Simulation summary

Li5BO4 (space group Pbca) by r2SCAN → net magnetic moment μ 0.00 μ_B/atom
CrRuO4 (space group P2/c) by r2SCAN+U → shear modulus G 114 GPa, Young's modulus E 292 GPa
Na3SbTeSe3 (space group R3m), (11-20) slab by r2SCAN+rVV10 → surface formation energy 0.32 J/m2
ZrNbO4 (space group I41md) by r2SCAN → shear modulus G 85 GPa, Young's modulus E 226 GPa